DFT results

perovskite BaTiO3 with 4 Ca for Ba and 4 Hf for Ti in 8 formula units (one quasi-random cell, stress-free, space group P1, pseudocubic axes a ≤ b ≤ c) was studied in LDA (remark: not checked against measurements; the perovskite cell's tilts and polarity may come from its cation order), where its largest cell-angle deviation Δθ_max from 90° equals 0.1 degrees.